Simulation summary

formula; symmetry; case; theory; result; measured
Hf2SnO6; C2; -; DFT (PBEsol); "density 4.562 g/cm³; mean distance to the nearest neighbour 1.930 Å; lattice constant a 10.41 Å; lattice constant b 6.057 Å; lattice constant c 6.600 Å; β of the conventional cell 91.61 °"; -
TaWSe4; P-6m2; -; PBE+D3(BJ); "density 9.146 g/cm³; mean distance to the nearest neighbour 2.565 Å; lattice constant a 3.353 Å; lattice constant c 12.69 Å; mean distance from the W site to its 6 nearest neighbours 2.549 Å"; W0.50Ta0.50Se2 (alloy, CdCl2 type, R-3m): density = 8.999 g/cm³ (powder, X-ray density)
ThFe2; Fd-3m; spins alternating (001) planes; DFT (PBEsol); "density 12.32 g/cm³; mean distance to the nearest neighbour 2.650 Å"; -
Ta5WN6; P-31m; -; DFT (PBE); "density 15.03 g/cm³; mean distance to the nearest neighbour 2.230 Å; lattice constant a 5.036 Å; lattice constant c 5.896 Å; mean distance from the W site to its 6 nearest neighbours 2.227 Å"; -